DFT results

We ran HSE06 hybrid DFT on CsKCd2SPo2 (Cm, #8) and found that its calculated energy gap is 1.67 eV.
When Lu2N (P-3m1, #164) (at the lattice parameters of Y2N) is calculated with WC, the calculated energy gap is 0.00 eV.
When Mg2Zn2STe3 (Pmm2, #25) (uniaxial [100] strain of +3%) is calculated with DFT-LDA, the calculated energy gap is 1.12 eV.
When ordered Ga0.6Al0.4P (Imm2, #44) is calculated with GW (G0W0@r2SCAN), the calculated energy gap is 2.29 eV.